Simulation summary

V2B2O5 (space group No. 33)
functional: r2SCAN+U
shear modulus: 98 GPa
Young's modulus: 247 GPa

RbBe2(BO3)F2 (space group R32)
functional: r²SCAN
shear modulus: 39 GPa
Young's modulus: 96 GPa